Simulation summary

| formula | space group | case | functional | remark | surface energy [J/m2] |
|---|---|---|---|---|---|
| KSrLa₃Te₁₀ | I4mm, tetragonal | (001) surface | r²SCAN+rVV10 | - | 0.3 |
| GeSi₃C₄ | Pmc2₁, orthorhombic | (100) surface | DFT (r2SCAN) | - | 2.7 |
| V₃ON | R3̄, rhombohedral | (21̄1̄3) surface | DFT (r2SCAN) | - | 1.8 |
| GaGeSe | P3̄m1, trigonal | (101̄1) surface | r²SCAN+D4 | - | 0.9 |
| CuPd₃O₄ | Pmna, orthorhombic | (021) surface | r²SCAN+rVV10 | may be polar | 1.7 |
| SnBrF | Pnma, orthorhombic | (001) surface | DFT (r2SCAN) | - | 0.1 |
| MgBe4Se5 | I-4 | (312) surface | DFT (r2SCAN) | - | 0.5 |
| MgBe₅N₄ | R3m, rhombohedral | (011̄5) surface | DFT (r2SCAN) | may be polar | 1.4 |
| RhSnSbO6 | P42nm | (111) surface | DFT (r2SCAN) | may be polar | 1.9 |
| MnCoSi3 | Pbcn | (201) surface, no spin | DFT (r2SCAN) | - | 2.3 |
| ZnH₂ | P4₂/mnm, tetragonal | (301) surface | DFT (r2SCAN) | perhaps lowered by a distortion | 0.3 |
| Sc₄GaGe₃O₄ | P4̄m2, tetragonal | (001) surface | DFT (r2SCAN) | - | 1.1 |